Simulation summary

Crystal & Symmetry & System & Method & Remark & Result \\
\hline
(11$\bar{2}$0) NbWMo surface & P3m1 & 11.2 Å film & DFT (r2SCAN) & - & density of states N(E) averaged over approximately E$_{F}$ ± 0.2 eV 0.636 states/eV per atom \\
Sn$_{2}$GeSi & P3m1 & - & DFT (PBEsol) & - & density of states N(E) averaged over approximately E$_{F}$ ± 0.2 eV 0.238 states/eV per atom; mean Fermi velocity ⟨v$_{F}$⟩ 4.677 10⁵ m/s; Voigt–Reuss–Hill shear modulus 21.53 GPa; Hill-averaged Young's modulus 56.72 GPa; elastic stiffness coefficient c$_{11}$ 74.06 GPa; elastic stiffness coefficient c$_{12}$ 39.72 GPa \\
(0001) lonsdaleite-type Sn surface & - & 15.4 Å film, hydrogen-capped & r2SCAN+D3(BJ) & - & density of states N(E) averaged over approximately E$_{F}$ ± 0.2 eV 0.021 states/eV per atom \\
InGaBi2 & P-4m2 & (001) surface, 19.0 Å film & PBE+D4 & doubtful: the k-mesh, or the interpolation on it, may be too coarse & density of states N(E) averaged over approximately E$_{F}$ ± 0.2 eV 0.288 states/eV per atom \\
(001) FeB-type MnB surface & - & 8.1 Å film & vdW-DF-C09 & - & density of states N(E) averaged over approximately E$_{F}$ ± 0.2 eV 0.694 states/eV per atom; spin polarization P close to the Fermi level 31.61 %; largest single-site spin moment (m$_{max}$) 2.232 μ_B \\
PdSe2 & Pa-3 & (001) surface, 12.5 Å film & DFT (r2SCAN) & - & density of states N(E) averaged over approximately E$_{F}$ ± 0.2 eV 0.419 states/eV per atom \\
(110) HfTiSi$_{4}$ surface & F222 & 4.2 Å film & DFT (PBEsol) & - & density of states N(E) averaged over approximately E$_{F}$ ± 0.2 eV 0.474 states/eV per atom \\
(100) WVO$_{4}$ surface & Cmmm & 13.2 Å film & DFT (PBEsol) & not the ground state & density of states N(E) averaged over approximately E$_{F}$ ± 0.2 eV 0.405 states/eV per atom; spin polarization P close to the Fermi level 19.87 %; largest single-site spin moment (m$_{max}$) 1.144 μ_B \\
(110) LiPd$_{2}$Sn surface & Fm$\bar{3}$m & 9.0 Å film & RPBE & doubtful & density of states N(E) averaged over approximately E$_{F}$ ± 0.2 eV 0.335 states/eV per atom \\
(001) NbPdSi surface & Pnma & 11.1 Å film & DFT (PBEsol) & - & density of states N(E) averaged over approximately E$_{F}$ ± 0.2 eV 0.673 states/eV per atom \\
(0001) CrSi2-type HfSn$_{2}$ surface & - & 7.7 Å film & DFT (PBEsol) & - & density of states N(E) averaged over approximately E$_{F}$ ± 0.2 eV 0.944 states/eV per atom \\
HfTa$_{2}$C$_{3}$ & - & (001) slab, about 10 Å thick ({110} on the underlying cubic axes), with W for the outermost Ta & DFT (r2SCAN) & - & density of states N(E) averaged over approximately E$_{F}$ ± 0.2 eV 0.306 states/eV per atom \\
AgAl & P$\bar{6}$m2 & - & AM05 & - & density of states N(E) averaged over approximately E$_{F}$ ± 0.2 eV 0.239 states/eV per atom; mean Fermi velocity ⟨v$_{F}$⟩ 9.854 10⁵ m/s \\
(100) orthorhombic TiNiSi surface & - & 9.1 Å film & DFT (r2SCAN) & - & density of states N(E) averaged over approximately E$_{F}$ ± 0.2 eV 0.535 states/eV per atom \\
SrHfTe$_{6}$ & Amm2 & 2D slab, 2 layers & PBE+D3(BJ) & - & density of states N(E) averaged over approximately E$_{F}$ ± 0.2 eV 0.348 states/eV per atom \\
(111) La$_{3}$Sn surface & Pm$\bar{3}$m & 8.7 Å film & DFT (PBE) & - & density of states N(E) averaged over approximately E$_{F}$ ± 0.2 eV 1.401 states/eV per atom \\
NiZnSn2 & P-3m1 & (10-10) surface, 3.7 Å film & DFT (PBE) & - & density of states N(E) averaged over approximately E$_{F}$ ± 0.2 eV 0.736 states/eV per atom \\
(001) SnC surface & Pnnm & 7.1 Å film & PW91 & - & density of states N(E) averaged over approximately E$_{F}$ ± 0.2 eV 0.254 states/eV per atom \\
Pd2GeSi & Pmc21 & (010) surface, 18.8 Å film & optB86b-vdW & - & density of states N(E) averaged over approximately E$_{F}$ ± 0.2 eV 0.398 states/eV per atom \\
(100) Co$_{2}$NiSi$_{6}$ surface & Immm & 3.8 Å film & BLYP & - & density of states N(E) averaged over approximately E$_{F}$ ± 0.2 eV 0.520 states/eV per atom \\
ScAu2 & I4/mmm & - & WC & - & density of states N(E) averaged over approximately E$_{F}$ ± 0.2 eV 0.361 states/eV per atom; mean Fermi velocity ⟨v$_{F}$⟩ 5.778 10⁵ m/s \\
(110) MgLiSn surface & F$\bar{4}$3m & 9.0 Å film & DFT (LDA) & - & density of states N(E) averaged over approximately E$_{F}$ ± 0.2 eV 0.561 states/eV per atom \\
MnPSe$_{3}$ & C2/m & 2D slab, 1 layer & DFT (LDA) & not the ground state & density of states N(E) averaged over approximately E$_{F}$ ± 0.2 eV 0.233 states/eV per atom; spin polarization P close to the Fermi level 22.37 %; largest single-site spin moment (m$_{max}$) 4.466 μ_B \\
(100) RhCuAl$_{4}$ surface & I422 & 8.9 Å film & DFT (PBE) & doubtful & density of states N(E) averaged over approximately E$_{F}$ ± 0.2 eV 0.398 states/eV per atom \\